Calculated properties

Q: What does r²SCAN+rVV10 give for a surface Hf atom (bonded to 5 F and 3 O; 2.0 Å below the adsorbate-free surface's top heavy atom) beside intact adsorbed SiMe3(OMe) on fluorinated monoclinic HfO2(-111), with 18.3 F per nm² (coverage 0.76 per nm²) (remark: the surface is metastable, as it has a lower form; a bond of the surface opens)?
A: The shortest Hf–F bond is 1.93 Å, the Hf-F bond length (max) is 2.45 Å, the shortest Hf–O bond is 1.98 Å and the Hf-O bond length (max) is 2.19 Å.